hexagonal Er₂FeIr₃ (P6₃/mmc, No. 194) by r²SCAN → bulk modulus 185 GPa
hexagonal SrPt₃Al₂ (P6/mmm, No. 191) by r²SCAN → bulk modulus 140 GPa
monoclinic Ni₄GaGe₃ (Cm, No. 8) by r²SCAN → bulk modulus 154 GPa
β-MoO₃ by r2SCAN+U → bulk modulus 40 GPa
hexagonal Ca₃Au₂In₃ (P6̄2m, No. 189) by r²SCAN → bulk modulus 50 GPa
Cs2LiGaP2 (Ibam) by r2SCAN+rVV10 → bulk modulus 25 GPa
rhombohedral CaTi(BO₃)₂ (R3̄, No. 148) by r²SCAN → bulk modulus 132 GPa
orthorhombic Sc₆Rh₂In (Immm, No. 71) by r²SCAN → bulk modulus 82 GPa
CuMg2AlSe4 (I-42m) by r2SCAN+rVV10 → bulk modulus 60 GPa
tetragonal Mg₂GeN₂ (P4₂/mbc, No. 135) by GGA-PBEsol → bulk modulus 109 GPa
tetragonal ordered Sn₀.₂₅Ge₀.₅Si₀.₂₅ (I4̄2d, No. 122) by r2SCAN+rVV10 → bulk modulus 71 GPa
monoclinic N₂S₃O (Cc, No. 9) by r2SCAN+rVV10 → bulk modulus 12 GPa
orthorhombic BiZr₄Te₃ (Pmmn, No. 59) by r²SCAN → bulk modulus 39 GPa
tetragonal NiCu₂Zn (P4/mmm, No. 123) by r²SCAN → bulk modulus 167 GPa
trigonal LuYO₃ (P3m1, No. 156) by r²SCAN → bulk modulus 158 GPa
cubic Zn₃Ru₄O₁₂ (Im3̄, No. 204) by r²SCAN → bulk modulus 229 GPa
orthorhombic SrBrCl (Pnma, No. 62) by r²SCAN → bulk modulus 38 GPa
monoclinic Sm(IO₃)₃ (P2₁/c, No. 14) by r²SCAN → bulk modulus 33 GPa
monoclinic Cr₂V₄O₁₃ (P2₁/c, No. 14) by r2SCAN+U → bulk modulus 48 GPa
MgAgAs-type ErPdSb by r²SCAN → bulk modulus 101 GPa
orthorhombic LiSr₂Hg (Amm2, No. 38) by r2SCAN+rVV10 → bulk modulus 22 GPa
orthorhombic Y₂NiGaSn₅ (Amm2, No. 38) by GGA-PBEsol → bulk modulus 75 GPa
hexagonal HfP (P6̄m2, No. 187) by r2SCAN+rVV10 → bulk modulus 148 GPa
Ag2GeO3 (P212121) by GGA-PBEsol → bulk modulus 91 GPa
tetragonal AuBe₄Cd₃Sn₈P₁₆ (I4̄, No. 82) by r²SCAN → bulk modulus 73 GPa
trigonal CaPdTeO₆ (P3̄1c, No. 163) by r²SCAN → bulk modulus 113 GPa
monoclinic Sc₄ZrO (C2/m, No. 12) by r2SCAN+rVV10 → bulk modulus 84 GPa
orthorhombic K₂Th₂Se₅ (Cmce, No. 64) by r2SCAN+rVV10 → bulk modulus 42 GPa
monoclinic Ga₂TeS₂ (Cc, No. 9) by r2SCAN+rVV10 → bulk modulus 41 GPa
orthorhombic Cs₂AgTaSe₄ (Fddd, No. 70) by r²SCAN → bulk modulus 15 GPa
monoclinic ScGaO₃ (C2/m, No. 12) by r2SCAN+rVV10 → bulk modulus 163 GPa
orthorhombic PbO by r2SCAN+rVV10 → bulk modulus 29 GPa; vs measured: bulk modulus = 22.7 GPa (massicot, single crystal, isothermal, single-crystal XRD compression)